Computed values

When interstitial Pd in zinc-blende CdSe (F-43m) is calculated with r2SCAN, against HSE06's band edges, the depth of the donor charge transition level from the CBM is 0.82 eV and the ionisation energy of the defect's deepest level with respect to the closer band edge is 0.67 eV.
We ran r2SCAN+U on WLi2F6 (P4_2/mnm) (remark: the magnetic order is undecided) and found that its total magnetic moment per atom is 0.2 μB/atom.
We ran DFT (r2SCAN) on the Zr2ScSb (210) surface (P4_2/mmc) and found that its surface energy σ is 1.4 J m⁻².
We ran r2SCAN+rVV10 on CaCd3Se4 (P-43m) and found that its average volume per atom is 30 Å³ per atom.
We ran r2SCANh on LuY7Ta24N48 (Cm) and found that its total magnetic moment per atom is 0.0 μB/atom.
When the NbSi (111) surface (Cmcm) is calculated with r2SCAN+rVV10, the work function φ is 4.5 eV.
We ran r2SCAN+rVV10 on GdNaBr4 (P2/c) and found that its mass density is 4.33 g/cm³, its energy relative to competing phases is 27 meV per atom and its cohesive energy (E_coh) is 3.88 eV/atom.
We ran r2SCAN+D4 on Li2TeI6 (R-3) and found that its total magnetic moment per atom is 0.0 μB/atom.
We ran r2SCAN+rVV10, against HSE06's band edges on tin on the selenium site in ordered ZnTe0.5Se0.5 (R3m) and found that its depth of the donor charge transition level from the CBM is 1.31 eV, its defect acceptor level above the valence band edge is 0.79 eV and its ionisation energy of the defect's deepest level with respect to the closer band edge is 0.76 eV.
We ran DFT (r2SCAN) on V5NbC3 (C2/m) and found that its particle elongation (Gibbs–Wulff construction) is 1.01, its flatness of the Wulff polyhedron is 1.089, its Wulff-shape surface energy Σγ_hkl A_hkl/ΣA_hkl is 2.84 J m⁻², its ΔEf (5 nm particle) is -0.212 eV/atom and its particle sphericity from the Wulff construction is 0.96.
We ran r2SCAN, against HSE06's band edges on iron in an interstitial position in dysprosium niobate (DyNbO4) (I4_1/a) (remark: 4f levels left out) and found that its depth of the donor charge transition level from the CBM is 1.37 eV and its ionisation energy of the defect's deepest level with respect to the closer band edge is 2.24 eV.
When the (010) surface of CaNbO3 (Pnma) is calculated with DFT (r2SCAN), the surface energy σ is 1.3 J m⁻².
When dihafnium silicide (Hf2Si) (I4/mcm) is calculated with DFT (r2SCAN), the Wulff-shape surface energy Σγ_hkl A_hkl/ΣA_hkl is 2.303 J m⁻², the flatness of the Wulff polyhedron is 1.04, the particle elongation (Gibbs–Wulff construction) is 1, the particle sphericity from the Wulff construction is 0.96 and the ΔEf (5 nm particle) is -0.455 eV/atom.
When Sn4LiSe5 (I4/m) is calculated with r2SCAN+rVV10, the shear modulus is 25 GPa and the Young's modulus (Y) is 64 GPa.
We ran hybrid DFT (HSE06) on Sr11C2N10 (P4_2/mnm) and found that its E_f is -0.6 eV/atom.
We ran the study of doping limits (r2SCAN+rVV10, against HSE06's band edges) on GeSb2Te4 (R-3m) and found that its n-type Fermi-level pinning position below the conduction band edge is 0.49 eV and its p-type pinning level E_pin − E_VBM is -0.03 eV.